DFT results

When Ti substituting for Ru at the Σ5 (310)[001] symmetric tilt grain boundary in CsCl-type RuAl (one solute atom per 0.84 nm²) is calculated with RPBE (remark: not checked against measurements), the minimum segregation energy over all sites, relative to a substitutional site in bulk RuAl (negative if bound) is -1.42 eV.